DFT results

Ag₂CuZn₃ [Cmmm, orthorhombic]; PET-OMat-S (machine-learned potential); energy of formation -0.05 eV per atom
Hf₂ZrS₃Se₃ [P31m, trigonal], isolated sheet, 2 ML; HSE06+D3 (remark: doubtful: the run may have ended in a false, metastable or unconverged electronic or spin state); electron affinity 4.98 eV
ordered Zr₀.₇₅Ti₀.₂₅S₂ [R-3m, rhombohedral], isolated sheet, 3 ML; r2SCAN+rVV10; ionization potential 6.61 eV
MnFeB₂ [Amm2, orthorhombic], neutral Fe on the Mn site, 24-site supercell; DFT-r2SCAN; density of states within about 0.4 eV of the Fermi level 0.372 states/eV per atom; spin polarisation near the Fermi level -23.62 %; net spin moment of the cell 26.11 μB; largest spin moment on one atom 2.546 μB
CuBO2 [I-42d], (110) surface, 6.1 Å film; DFT-HSE06; mean distance to the nearest neighbour 1.558 Å; distance between the film's outermost nuclei 5.478 Å; shortest distance between two atoms 1.334 Å
AgPt₃Au₄Al₈ [P1, triclinic]; DFT-r2SCAN; energy of formation -0.61 eV per atom
Fe₈S₄Te₃Se [I4mm, tetragonal]; r2SCAN+D3(BJ); density 5.898 g/cm³; mean distance to the nearest neighbour 2.200 Å; lattice constant a 7.318 Å; lattice constant c 10.90 Å; mean distance from Se to its 4 nearest neighbours 2.290 Å; mean distance from Te to its 4 nearest neighbours 2.458 Å
V₆Ga₂C [I4/mmm, tetragonal], (101) surface plane, d_slab = 8.8 Å; SevenNet-l3i5 (machine-learned potential); surface energy 1.99 J/m²